Simulation summary

We ran r2SCAN ΔSCF on an O atom (neighbours Ga at 1.81 Å (which has 4 O), In at 2.05 Å (5 O), In at 2.13 Å (6 O)) in a-InGaZnO4 obtained at a quenching rate of 3 K ps⁻¹ (defect-free, quenched sample 7) (remark: not checked against measurements; a learned potential made the glass) and found that its core-level O 1s binding-energy shift (relative to its element's mean in the defect-free film) is 0.00 eV.